crystal	system	theory	remark	energy of the switched state relative to the initial state, with the dopant sites unchanged [meV per formula unit]	switched charge density along c divided by two (P_s) [μC/cm²]
HfO₂ (polar orthorhombic Pca2₁) doped with Ba on 3.12% of the cation sublattice and charge-balanced by vacancies on 1.56% of O sites	zero stress, single Hf₃₁BaO₆₃ SQS cell, homogeneous polarization switching with polar and spacer layers interchanged	r2SCAN+rVV10	not checked against measurements	29.9	49.0
polar orthorhombic (Pca21) HfO2 with Sn on 3.12% of the cation sites and uncompensated vacancies on 1.56% of the O sites	stress-free, one quasi-random Hf31SnO63 cell, uniform polarization reversal with the polar and spacer layers swapping roles	LDA	not checked against measurements	21.2	54.6
Ce-substituted Pca2₁ Hf₀.₂₅Zr₀.₇₅O₂, 3.12% of cation sites	zero stress, single Zr₂₄Hf₇CeO₆₄ SQS cell, homogeneous polarization switching with polar and spacer layers interchanged	LDA	not checked against measurements	-1.0	55.1
polar orthorhombic (Pca21) Hf0.5Zr0.5O2 with La on 6.25% of the cation sites and compensating vacancies on 1.56% of the O sites	(111) film at 0% biaxial strain, one quasi-random Hf15Zr15La2O63 cell, uniform polarization reversal with the polar and spacer layers swapping roles	LDA	not checked against measurements	29.4	49.3